Simulation summary

According to PBEsol + harmonic transition-state theory on rescaled r2SCAN geometries and vibrations, B_i migration in IrO2 (P4_2/mnm) (fastest direction: [001], at 1 bar B2H6 and 1 bar H2, dilute limit, compound formation neglected) (remark: not checked against measurements; beyond the dilute limit, so only a formal value) has a log10 of the permeability in atoms/(m s) (100 °C) of 9.0, a log10 of the permeability in atoms/(m s) (400 °C) of 17.2 and a log10 of the permeability in atoms/(m s) (800 °C) of 21.2. At the RPBE//rev-vdW-DF2 level, the reaction Zr(cyclo[C(CH2)CHCHCHCH])(CH3O)(MeCp)(CH3)* → Zr(CH3O)(MeCp)(CH3)* + cyclo[C(CH2)CHCHCHCH]* on Al-terminated D023-ZrAl3(110) (remark: this method puts whole depositions too far uphill) shows a reaction energy (each species adsorbed separately) of -0.28 eV. At the LC-ωPBE-D3(BJ)/SMD//B3LYP-D4 level, the aqueous cleavage of the B-O bond of B(OH)2-OSi(OH)3 (a cluster model of borosilicate glass) by H3PO4 (4 further explicit waters, etchant at 1 mol/L, an alternative to the lowest path found, associative path) (remark: this method missed its lab check) shows a Gibbs energy barrier at 25 °C (largest rise from the reactants or any minimum reached first) of 59.7 kJ/mol. According to r²SCAN, an In atom (bonded to 6 O; 2.58 Å from the defect) at interstitial H (charge +1; as a hydroxyl; nearest metals Zn at 2.2 Å, Zn at 2.5 Å, In at 2.6 Å, In at 2.6 Å and In at 2.8 Å) in amorphous InZnO_x (In/Zn = 1/2) (remark: such values missed their lab check, which had only other elements; a learned potential made the glass) has a quadrupole coupling C_Q of ¹¹⁵In of -65 MHz and a field-gradient asymmetry η of 0.80. At the HSE06 level, the S–C complex (S_O–C_O) in m-HfO2 (charge +1, spin 1/2, on the O site with 3 Hf at a mean 2.08 Å and the O site with 3 Hf at a mean 2.08 Å, about C1 symmetry, nucleus: O with 3 Hf at 2.04 to 2.16 Å, 3.93 Å from the atom with the most spin) shows a principal ¹⁷O hyperfine value (smallest in size) of -2.55 MHz, a principal ¹⁷O hyperfine value (middle in size) of -2.65 MHz, a principal ¹⁷O hyperfine value (largest in size) of -12.6 MHz and a core-polarization part of the isotropic ¹⁷O hyperfine coupling of 2.71 MHz. According to RPBE, an isolated Fe adatom on Rh(111) (unreacted on the surface) (remark: the same calculation in r2SCAN+rVV10 missed its lab check) has a binding energy against the free atom (positive if bound) of 3.57 eV. According to PBE0-D3(BJ)//ωB97X-D3(BJ), SiF3(hmds)(g) → SiF3(g) + hmds(g) (hmds: bis(trimethylsilyl)amido) (remark: not checked against measurements) has a bond dissociation energy at 0 K of 5.17 eV. At the TASK on r2SCAN geometries level, Si3Ge (P-4m2) with Ga on 0.521% of the Si sites (1.9×10²⁰ cm⁻³) (ordered alloy, periodic array of neutral dopants, site beside 2 Si and 2 Ge, at the undoped r2SCAN lattice, site symmetry mm2, no spin-orbit coupling) (remark: not checked against measurements; another form is close in energy, and other methods may prefer it) shows a Fermi level below the valence band edge of 0.124 eV and a Fermi level below the conduction band edge of 0.846 eV. According to r2SCAN+rVV10//rev-vdW-DF2, SiH3CH3_ad on the mixed Co–Si termination of CoSi(100) already covered by Si adatoms at an areal density of 13.7 nm⁻² (1.17 nm² surface supercell) (remark: the same calculation in rev-vdW-DF2 missed its lab check on clean surfaces; the slab's lower magnetic state isn't used) has an adsorption energy (negative if bound) of -0.33 eV. According to r2SCAN + T-matrix and Boltzmann transport, a Ce-for-Al substitution in wurtzite AlN (neutral defect, S = 1/2, concentration 1 × 10²⁰ cm⁻³, directionally averaged) (remark: this method missed its lab check; leaves out scattering by the defect's spin or reorientation) has a lattice thermal conductivity at 300 K (free paths limited by boundaries to 20 nm) of 27.9 W/(m K), a lattice thermal conductivity at 300 K (free paths limited by boundaries to 100 nm) of 54.9 W/(m K) and a lattice thermal conductivity at 300 K (free paths limited by boundaries to 1000 nm) of 78.7 W/(m K). At the r2SCAN+rVV10 level, one gallium atom on an unsupported 1T-PtSe2 monolayer with two selenium vacancies, one on each side, at the closest possible distance (at its adsorption site) shows a Bader charge of Ga of 0.82 e, a Hirshfeld moment of Ga of 0.07 μB, a net spin moment of 1 μB and a shortest Ga-Pt distance of 2.36 Å. At the r²SCAN level, an In atom (bonded to 5 O; to 6 O without the defect; 2.55 Å from the defect) at an O vacancy holding two H (charge 0; as two H on metals; the missing O was bonded to 2 In and 2 Ga; nearest metals Ga at 1.8 Å, In at 2.3 Å, Ga at 2.5 Å, In at 2.6 Å and Ga at 3.5 Å) in amorphous In-Ga oxide (In:Ga = 3:1) (remark: such values missed their lab check, which had only other elements; a learned potential made the glass; the sign means little, as η is near 1) shows a quadrupole coupling C_Q of ¹¹⁵In of -218 MHz and a field-gradient asymmetry η of 0.94. According to LDA on r2SCAN+rVV10 geometries, a P4mm PbTiO3(001) slab between two SrO-terminated SrRuO3(001) electrodes held at the same potential (N = 17 cation planes, TiO2-ended film, epitaxially strained cubic perovskite SrRuO3 electrodes, abrupt interfaces, one polar domain, 100% Nb on the outermost cation sites at the top interface, P down (away from the top interface)) (remark: the same calculation in HSE06 missed its lab check; sensitive to the k-mesh; carriers spilled into the film in r2SCAN+rVV10, so barriers and fields reflect a pinned band edge, not the interface; electrons in the film probably pin an interface's barrier) has an electron barrier (interface that the polarization points away from) of 0.18 eV, an electron barrier (interface that the polarization points toward) of -0.30 eV, a hole barrier (interface that the polarization points away from) of 1.42 eV and a hole barrier (interface that the polarization points toward) of 1.90 eV. At the DD-PBE0 on HSE06 geometries level, a Co-for-Y substitution in bixbyite Y2O3 (charge +2, spin 3, on the Y site with 6 O at a mean 2.28 Å, about C1 symmetry, nucleus: O with 1 Co at 1.84 Å and 3 Y at 2.45 to 2.64 Å, 1.84 Å from the atom with the most spin) (remark: a lower, rearranged state exists) shows an isotropic ¹⁷O hyperfine coupling a of -14.3 MHz, an axial ¹⁷O hyperfine coupling b (A∥ = a + 2b) of 2.46 MHz, a quadrupole coupling eQVzz/h of ¹⁷O of -2.97 MHz and a net spin on the atom (in its Voronoi cell) of 0.489 electrons. According to rev-vdW-DF2, substitutional B on the Ta site 0.9 Å below the N-terminated ε-TaN(10-11) surface (relaxed B position: off-site) has a distance from B to the nearest Ta of 2.35 Å. At the r2SCAN+rVV10 level, iPrOH adsorbed on bare rutile TiO2(110) (molecular adsorption, coverage 0.87 nm⁻²) (remark: depends on the slab's thickness) shows an adsorption energy (negative if bound) of -1.51 eV.